First-principles data

We ran r²SCAN on a (105)-oriented orthorhombic Ti4Al surface [Imma, No. 74] and found that its work function is 4.24 eV.

When a (10-12)-oriented hexagonal hafnium surface [P6/mmm, No. 191] is calculated with r²SCAN, the work function is 3.65 eV. Experiment gives Hf (P63/mmc) a work function of 3.53 eV (thermionic).

We ran r²SCAN on a (131)-oriented orthorhombic ScIn2 surface [Cmmm, No. 65] and found that its work function is 4.06 eV.

We ran r²SCAN on a (170)-oriented orthorhombic TaWB surface [Cmcm, No. 63] and found that its work function is 4.83 eV.